Calculated properties

A C atom (in C8H12Pt; bonded to H, 2 C and Pt) of reacted Pt(MeCp)Me3 (split into C8H12Pt (on Al and Ru), CH3 (on Al and Ru) and H (on Ru)) on clean RuAl(110) (surface concentration Γ = 1.00 nm⁻²) was studied in RPBE ΔSCF on r2SCAN+rVV10 geometries (remark: not checked against measurements; other products may be lower), where its core-level C 1s binding-energy shift (relative to C bonded to H, 2 C and Pt in gaseous Pt(MeCp)Me3, a mean over 2 such atoms, after adding the adsorbate-free surface's work function) equals -1.58 eV.
An O atom (bonded to 2 In, 1 Ga and 1 Zn; 3.42 Å from the defect) at an O vacancy holding one H (charge -1; as H on metal; the missing O was bonded to 3 In and 1 Zn; nearest metals In at 1.8 Å, In at 2.2 Å, Zn at 2.2 Å, In at 2.3 Å and Zn at 3.7 Å) in amorphous In-Ga-Zn oxide (In:Ga:Zn = 2:1:2) was studied in HSE06 on r2SCAN geometries (remark: such values missed their lab check; a learned potential made the glass; it may ionize in a larger cell; metals trap two of the electrons, and in HSE06 such forms are almost never as stable as charge +1), where its C_Q(¹⁷O) equals -2.35 MHz.
a CuInP₂S₆-type CuBiP₂Se₆ monolayer (antipolar phase with polarization reversed in every other row of cells, on the polar lattice) was studied in r2SCAN+rVV10 (remark: not checked against measurements), where its E_rel (reference: polar phase) equals -30.9 meV per 10-atom cell.
La-substituted polar orthorhombic HfO₂ with La on 6.25% of cation sites, having compensating vacancies on 1.56% and uncompensated vacancies on 1.56% of its O sites (stress-free cell, one SQS of composition Hf₃₀La₂O₆₂, uniform +P to -P reversal, polar ↔ spacer layers) was studied in HSE06 on r2SCAN+rVV10 geometries (remark: an electronic state is unsure), where its theoretical band gap (at the transition state) equals 1.74 eV.
An O atom (in C5HF6O2; bonded to C, and to Ga of the surface; O-C 1.38 Å, O-surface Ga 1.89 Å) of reacted hexafluoroacetylacetone (enol) (split into C5HF6O2 (on Ga and N) and H (on N)) on clean GaN(10-10) (surface concentration Γ = 1.01 nm⁻²) was studied in PBEsol ΔSCF on r2SCAN+rVV10 geometries (remark: not checked against measurements; other products may be lower), where its shift in O 1s binding energy from O bonded to C in gaseous Hhfac equals -3.03 eV.
A Si atom (bonded to 4 Si at 2.35 to 2.42 Å; 2.3 Å from the defect's centre; 7.8 Å into the Si from the other interface) at a Si vacancy (charge -1; spin moment 1 μB; 9.3 Å into the Si from the interface) in a stack of Si₃N₄ film on the Si(001) substrate was studied in PBEsol ΔSCF on HSE06 geometries (remark: atoms' shifts narrowly missed their lab check; one small model of the interface; the mean of any spin-split line; the frozen core made Si's shifts 12% too large in test molecules), where its Si 2p BE shift (zero at the mean line inside defect-free Si) equals -0.32 eV.
An unsupported 2.31-nm-thick nanosheet with (111) faces, made of titanium aluminide (space group P4/mmm, tetragonal) (slab of 10 atomic layers, T = 300 K, current in the [1-10] direction, Miller indices based on the 4-atom cell) was studied in RPBE on rescaled r2SCAN geometries (remark: not checked against measurements; a lower magnetic state may have been missed; functionals differ widely on its moments), where its width-normalized ballistic conductance equals 15.9 G₀/nm, its conductance per unit cross-section in the ballistic limit equals 0.526 ×10¹⁵ S/m², its ballistic conductance per area normalized to the bulk value equals 0.625, its σ/σ_bulk in the constant relaxation time approximation with τ = τ_bulk equals 0.455 and its majority-spin fraction of the ballistic conductance equals 51 %.
Within LAK on r2SCAN geometries, an In atom (bonded to 6 O; 4.00 Å from the defect) at an O vacancy holding one H (charge +1; as H on metal; the missing O was bonded to 1 In and 2 Ga; nearest metals Ga at 2.0 Å, In at 2.1 Å, Ga at 3.0 Å, Ga at 3.1 Å and Ga at 3.6 Å) in amorphous indium gallium oxide with an atomic In:Ga ratio of 1:5 (remark: such values missed their lab check, which had only other elements; a learned potential made the glass) is found to have a ¹¹⁵In nuclear quadrupole coupling constant (C_Q) of 188 MHz.
An iron substitutional on carbon (Fe(C)) in molybdenum monocarbide (space group P-6m2, hexagonal) was studied in PBEsol on r2SCAN geometries (remark: not checked against measurements), where its heat of solution of iron (references: bulk Fe, diamond-phase carbon) equals 4.44 eV.
The cadmium-cadmium pair (Cd(Ga)–Cd(Ga)) in zinc-blende gallium(III) phosphide (charge -1, spin 1/2, about C2v symmetry, nucleus: P with 4 Ga at 2.35 to 2.36 Å, 6.61 Å from the atom with the most spin, mean of 4 alike) was studied in PBEsol on HSE06 geometries (remark: the isotropic part lacks core polarization; in a test radical the isotropic part was over 25% off the all-electron value), where its isotropic component of the phosphorus-31 hyperfine tensor equals 7.22 MHz and its dipolar ³¹P hyperfine coupling T (A∥ = A_iso + 2T) equals 6.19 MHz.
Within HISS, Zn on Ga's site with added H near the interface of Al2O3 on GaN(0001) (d = 3.4 Å into GaN, interface 1: Ga-polar GaN(0001)/Al₂O₃) (remark: one site in one model; not checked against measurements) is found to have an Eb(H) at constant q = 0 (vs. free H atom, Eb > 0 means bound) of 4.17 eV, a binding energy of H in the p-type limit (EF at the GaN VBM, free-atom reference, positive if bound) of 4.17 eV, a binding energy relative to an isolated H atom with the Fermi level at midgap of GaN (positive = bound) of 2.67 eV and a hydrogen binding energy referenced to the isolated atom in the n-type limit (Fermi energy at the CBM of GaN, positive if favorable) of 0.64 eV.
Si on Ga's site with added H near the interface of amorphous SiO2 on β-Ga2O3(-201) (2.5 Å into the β-Ga2O3 from interface 1) was studied in r2SCAN meta-GGA (remark: one site in one model; its depth differs with its charge; not checked against measurements), where its binding energy (positive if bound) relative to interstitial H 5.2 Å into the β-Ga2O3 (Fermi level at the VBM of β-Ga2O3) equals 0.15 eV, its binding energy (positive if bound) relative to interstitial H 5.2 Å into the β-Ga2O3 (Fermi level at mid-gap of β-Ga2O3) equals 0.15 eV and its binding energy (positive if bound) relative to interstitial H 5.2 Å into the β-Ga2O3 (Fermi level at the CBM of β-Ga2O3) equals 0.15 eV.
A C atom (bonded to 3 H and Al; C-Al 1.99 Å) of intact adsorbed AlMe3 on bare monoclinic HfO2(-111) (coverage 0.76 per nm²) was studied in PBEsol ΔSCF on r2SCAN+rVV10 geometries (remark: its lab check passed, but had no case like this), where its C 1s binding energy (referenced to the vacuum level of the adsorbate-free surface, calibrated to one measured line) equals 288.34 eV.
Within DFT (PBEsol), polar orthorhombic (Pca21) Hf₀.₇₅Zr₀.₂₅O₂ with Ga on 12.5% of the cation sites and compensating vacancies on 3.12% of the O sites (zero external stress, one Hf₂₁Zr₇Ga₄O₆₂ SQS supercell, one domain, index 1 for the long axis and 3 for the polar axis, pointing along P relative to fluorite) (remark: not checked against measurements) is found to have a piezoelectric stress constant e33 of -1.31 C/m2, a piezoelectric stress constant e31 of -1.45 C/m2, a piezoelectric stress constant e32 of -1.43 C/m2, a piezoelectric stress constant e15 of -0.13 C/m2 and a piezoelectric stress constant e24 of 0.61 C/m2.
Within LAK on r2SCAN geometries, an O atom (bonded to 2 In and 2 Ga at 1.88 to 2.41 Å) in amorphous indium gallium oxide with an atomic In:Ga ratio of 2:1 (pristine, quenched model 5) (remark: such values missed their lab check; a learned potential made the glass) is found to have a C_Q(¹⁷O) of 2.19 MHz.
Within r2SCAN on HSE06 geometries, a manganese substitutional on tin (Mn(Sn)) in cassiterite (stannic oxide) (charge -1, spin 2, about C2h symmetry, nucleus: O with 1 Mn at 1.95 Å and 2 Sn at 2.07 to 2.08 Å, 1.95 Å from the atom with the most spin, mean of 2 alike) (remark: in a test radical the isotropic part was over 25% off the all-electron value) is found to have a ¹⁷O isotropic hyperfine coupling constant of 0.93 MHz and an A_dip(¹⁷O) (A∥ = A_iso + 2A_dip) of 1.96 MHz.
Within HSE06-D3(BJ)//r2SCAN+rVV10 with a CCSD(T) cluster correction, the reaction O-B(OMe)2* + H2O → O-B(OH)(OMe)* + MeOH (co-reactant's ligand exchange; following O-H* + B(OMe)3 → O-B(OMe)2* + MeOH; the grafted B is bonded to one O of the surface) on α-cristobalite SiO₂(101) slab with 4.9 single Si–OH groups per square nanometer of surface (in-plane supercell area of 1.63 nm²) (remark: not checked against measurements) is found to have a binding energy of the reactant to the surface (negative if bound) of -0.74 eV, an overall reaction energy ΔE (isolated reactants → isolated products) of 0.34 eV, a relative energy of the adsorbed product state before desorption (separated reactants = 0) of -0.40 eV and a volatile by-product desorption energy of 0.75 eV.
Within r2SCAN meta-GGA, an interstitial nickel atom (Niᵢ) in alpha-aluminium oxide (space group R-3c, rhombohedral) (net magnetization 1 μB (q = +3), 2 μB (q = +2)) (remark: this method missed its lab check) is found to have a (+3/+2) defect level above the top of the valence band of 0.20 eV and a (+3/+2) defect level below the bottom of the conduction band of 6.95 eV.
Within RPBE on r2SCAN geometries, an extra P atom in amorphous NbN (relaxed from the largest voids, mean over sites) (remark: not checked against measurements; a learned potential made the glass; the glass settled further at some sites) is found to have a heat of solution relative to bulk P of 0.88 eV.
A Zn atom (bonded to 4 O at 1.92 to 2.04 Å) in amorphous indium zinc oxide with an atomic In:Zn ratio of 2:1 (pristine, quenched model 7) was studied in LAK on r2SCAN geometries (remark: such values missed their lab check; a learned potential made the glass), where its electric quadrupole interaction constant C_Q(⁶⁷Zn) equals 18.4 MHz.
Within BEEF-vdW on rescaled rev-vdW-DF2 geometries, inward diffusion of O at the TiN(100) surface (the most weakly bound atom of an adsorbed layer of 5.6 O atoms/nm² (4 per cell), with the others left on the surface, from its most stable site on the surface to that up to 2.15 Å deep) (remark: not checked against measurements; metastable, as a structure with a displaced host atom lies lower; a lower route may have been missed) is found to have an overall classical barrier height (ZPE excluded) of 2.75 eV.
Reacted CH2 (inserted into a surface Ge-Ge bond) on Ge(100)-p(2×2) (clean, buckled dimers) (surface concentration Γ = 0.78 nm⁻²) was studied in r2SCAN on r2SCAN+rVV10 geometries (remark: other products may be lower), where its vacuum level (VL) shift due to the adsorbate, referenced to the adsorbate-free surface equals -0.18 eV.
Si_Ta substitutional defect in amorphous Ni₅₀Ta₅₀ (arithmetic mean over sites) was studied in PBEsol on r2SCAN geometries (remark: not checked against measurements; a learned potential made the glass; only 2 sites gave a value), where its site-substitution energy against elemental bulk Si and Ta equals -1.19 eV.
Within PBEsol on rescaled r2SCAN geometries, a single F atom inserted into amorphous Ta₂N (one simulation cell, energetically preferred site, three Ta atoms at 2.07, 2.09 and 2.51 Å, ZPE neglected) (remark: not checked against measurements; a site's energy may be too low, if the glass itself settled; a most stable site has a host atom moved to another place, and a lower one may have been missed; a learned potential made the glass) is found to have an E_sol (most stable site, per atom, vs. F₂ gas) of -3.28 eV.